First-principles data

Compound; Case; Method; Magnetic moment [μB/atom]
face-centered cubic nickel (111) surface; 4.0 Å thick film; DFT (LDA); 0.75